According to DFT-PBEsol, the band of the O-H stretch of hydrogen-bonded OH bonded to Si (the higher in wavenumber of 2 such; 2 modes per cell) at the reacting site before the step O-H* + HfCl4 → O-HfCl3* + HCl on α-quartz SiO2(0001) (9.7 geminal silanols nm⁻²) (slab model with a cell area of 1.4 nm²) (remark: not checked against measurements) has an infrared intensity per cell for polarization perpendicular to the surface of 0.0 km/mol.